{"formula": "amorphous InGaZnO4 of low density (4.75 g/cm³)", "case": "O atom (bonded to 2 In and 1 Ga; 3.30 Å from the defect) at an O vacancy (charge +2; the missing O was bonded to 3 In; nearest metals In at 2.4 Å, In at 2.6 Å, In at 2.9 Å, Zn at 3.1 Å and In at 4.0 Å)", "xc": "LAK on r2SCAN geometries", "remark": "such values missed their lab check; a learned potential made the glass", "¹⁷O C_Q [MHz]": 4.98}